Task: estimate the r²SCAN result for Pb segregated at the Σ9 (114)[1$\bar{1}$0] symmetric tilt grain boundary in bcc Mo (Mo substitutional site, 1.3 Å off the boundary plane, 1 solute/0.84 nm²) (remark: this method missed its lab check).
Answer: impurity segregation energy with respect to the substitutional position in bulk Mo (negative = attractive) -0.56 eV

Task: estimate the r²SCAN result for Ru at the coincidence interface of Mo(110) with Ru(0001) (one solute atom per 1.05 nm², with Ru strained 3% and 0.9% to fit a 15:16 surface-cell match at 24.7° rotation) (remark: not checked against measurements; an idealized interface, with no sites tried inside the Ru).
Answer: solute segregation energy to the lowest-energy site from a substitutional site in bulk Mo (negative if bound) -0.40 eV

Q: What does r²SCAN give for beryllium at the coincidence-lattice interface between the (001) faces of Mo and TiN (substitution at the most compressed Mo site, coverage one solute per 0.79 nm², 8 and 9 surface cells matched, relative rotation 45°, TiN strained -0.7% and -0.7%) (remark: not checked against measurements; an idealized interface, with no sites tried inside the TiN)?
A: The impurity segregation energy with respect to the substitutional position in bulk Mo (negative = attractive) is -1.56 eV.